Computed values

## Tb3CuSiS7 [P63]
r²SCAN results
remark: signs depend on the cell's orientation
piezoelectric stress coefficient (e14): -0.08 C/m²
piezoelectric stress coefficient (e15): -0.28 C/m²
piezoelectric stress coefficient (e31): -0.43 C/m²
piezoelectric stress coefficient (e33): 1.35 C/m²

## triclinic Sr2RhRuO8 [P1]
r2SCAN and HSE06 results
remark: signs depend on the cell's orientation
piezoelectric stress coefficient (e21): -0.26 C/m²
piezoelectric stress coefficient (e22): 1.35 C/m²
piezoelectric stress coefficient (e23): 0.11 C/m²
piezoelectric stress coefficient (e24): -0.11 C/m²
piezoelectric stress coefficient (e25): -0.27 C/m²
piezoelectric stress coefficient (e26): -0.17 C/m²

## monoclinic SrCaCrNbO6 [Pc]
r2SCAN+U and HSE06 results
remark: signs depend on the cell's orientation
piezoelectric stress coefficient (e11): -0.42 C/m²
piezoelectric stress coefficient (e12): -0.03 C/m²
piezoelectric stress coefficient (e13): 0.29 C/m²
piezoelectric stress coefficient (e15): -0.02 C/m²
piezoelectric stress coefficient (e24): -0.14 C/m²
piezoelectric stress coefficient (e26): -0.10 C/m²

## tetragonal Cu2FeGeSe4 [I-42m]
r2SCAN and PBEsol+U results
remark: signs depend on the cell's orientation
piezoelectric stress coefficient (e14): -0.13 C/m²
piezoelectric stress coefficient (e36): -0.01 C/m²